Calculated properties

Formula	Space group	System	Theory	Remark	Density of states within about 0.4 eV of the Fermi level [states/eV per atom]
cubic palladium copper boride Pd6Cu2B	Fm-3m, cubic	Ag_Pd, 1 of 24 replaced	LDA	doubtful	0.604
hexagonal intermetallic Au2Ag7	P-62m, hexagonal	Pt_Ag (11-fold site), 1 of 21 replaced	optB88-vdW	-	0.284
trigonal calcium lanthanum aluminum silicide CaLaAl2Si2	P-3m1, trigonal	-	GAM	doubtful: it relaxed to a cell whose proportions differ from the given one's by over 8%	0.497
Mo2RuCu	P4mm	Pb substituting for Mo (next to 2 Cu, 8 Mo and 4 Ru), 1 in 16	r2SCAN	-	0.888